Zn3Ti3N (space group #227), zinc-site manganese (Mn(Zn)) (12-fold site), substituted fraction x = 1/12 by PBEsol -> a-axis lattice constant 11.30 Å, average bond length at the dopant site (12 nearest neighbors) 2.668 Å, relative change in volume per atom -0.558 %